Simulation summary

| Compound | Symmetry | System | Theory | Remark | Magnetic moment [μB/atom] | observed |
|---|---|---|---|---|---|---|
| LaBi2FeO6 | R3 | P = 20 GPa | PBE0 | - | 0.50 | - |
| Y2FeO4 | Pbca | - | PBE+U | - | 0.00 | - |
| CrF3 | R-3c | on the lattice of MoF3 | PBEsol | - | 0.00 | - |
| MnFe3 | P4/mmm | - | WC | - | 1.77 | - |
| LaFeO3 | Imma | - | TPSS | - | 0.60 | LaFeO3 (orthorhombic perovskite, Pnma): saturation moment per atom = 0.0088 μB (single crystal, in a saturating field, weak ferromagnetic moment of canted antiferromagnet) |
| Co2NiIn | I4/mmm | - | r2SCAN | - | 0.97 | - |
| MnFeNi6 | P4/mmm | - | SCAN | - | 1.35 | - |
| CuNi3 | Pm-3m | at 2 GPa | LDA (VWN) | doubtful | 0.32 | - |
| rock-salt CrN | Fm-3m | - | PBE | not the ground state | 1.23 | - |
| Tl2CrO3 | Cmcm | - | r2SCAN | - | 0.33 | - |
| Co3PdB2 | Fmm2 | alternating spin-up and spin-down (100) planes | PBEsol | - | 0.00 | - |
| Mo6CoIr | Pm-3 | (111)-plane biaxial strain: -0.75% | PW91 | - | 0.21 | - |
| EuZnSi2 | I4_1/amd | - | PBE+U | - | 0.00 | - |
| HfCo2 | Fd-3m | -0.5% biaxial strain in the (001) plane | AM05 | - | 0.17 | - |
| LiMnO2 | Fddd | - | PBEsol | - | 0.00 | - |
| AgCu2Co2 | R3m | - | PBE | - | 0.67 | - |